Computed values

Mn6NiAlC2 (manganese nickel aluminum carbide) (space group P4/mmm, #123) by r2SCAN => magnetic moment per atom 1.93 μ_B/atom
Ag3Cd (space group Pnnm) by PET-OMat-S (machine-learned potential) => V/N 18.6 A^3/atom